First-principles data

We ran r2SCAN on Ti₅PdZn₂ in I4/mmm, tetragonal and found that its imaginary part of the interband dielectric function at 3 eV is 18 and its imaginary part of the interband dielectric function at 5 eV is 6.6.